First-principles data

underdense amorphous InGaZnO₄ of density 4.75 g/cm³, O atom (bonded to 2 In and 1 Ga at 1.83 to 2.25 Å), pristine, quenched model 5 by HSE06 on r2SCAN geometries (remark: such values missed their lab check; a learned potential made the glass) -> C_Q (e²qQ/h) of ¹⁷O -3.69 MHz